Q: What does MACE-MPA-0 (machine-learned potential) give for ordered Sn₀.₄Si₀.₁Ge₀.₅ in Imm2?
A: The minimum optical phonon frequency ω_min at the Γ point (imaginary modes negative) is 33.52 cm-1.

Task: estimate the PET-OMAD-S (machine-learned potential) result for In5GaS8 in I-4 (at 4 GPa).
Answer: mean atomic volume 21.3 Å³ per atom

Task: estimate the PBEsol result for Rb₂MgH₄ in I4/mmm (remark: without LO-TO splitting).
Answer: highest phonon wavenumber at q = 0 (without LO–TO splitting) 1054 cm-1

Q: What does r²SCAN give for Sr3FeNb2O9 in P-3m1?
A: The net magnetic moment μ is 0.27 μB per atom.

Q: What does rVV10 give for CO₂ in R3̄m (1.5 GPa)?
A: The minimum optical phonon frequency ω_min at the Γ point (imaginary modes negative) is 186.7 cm-1.

Q: What does r²SCAN give for Cu₃SbSe₄ in P4̄3m (fixed Cu₃AsSe₄ cell)?
A: The mean nearest-neighbour (NN) spacing is 2.382 Å and the average distance from the Sb site to its 4 nearest neighbors is 2.577 Å.

Q: What does PBEsol give for Ti₂CN in P3̄m1?
A: The ρ(300 K) is 22.3 uOhm cm.

Q: What does PBEsol give for ordered Ba₀.₅Sr₀.₅In₂O₄ in Pm?
A: The mean atomic volume is 15.1 Å³ per atom.

Q: What does MACE-MPA-0 (machine-learned potential) give for In2SMoO8 in Cmmm?
A: The mean atomic volume is 11.5 Å³ per atom.

Q: What does PBEsol give for ordered Mg₀.₄Zn₀.₆S₀.₈Te₀.₂ in R3m (under biaxial strain of +1.5% in the (0001) plane) (remark: without LO-TO splitting)?
A: The highest phonon wavenumber at q = 0 (without LO–TO splitting) is 389 cm-1.

Q: What does OFR2 give for HfIn₂Sn in I4̄m2?
A: The ΔEf is -0.11 eV per atom.

Task: estimate the EAM (force field) result for Ti3CuAl2 in P2/m.
Answer: minimum optical phonon frequency ω_min at the Γ point (imaginary modes negative) 66.54 cm-1